| Crystal | Space group | Functional | Volume per atom [Å3/atom] |
|---|---|---|---|
| trigonal hafnium titanium oxide (Hf2TiO6) | P-3m1, no. 164 | MACE-MPA-0+D3(BJ) (machine-learned potential) | 10.2 |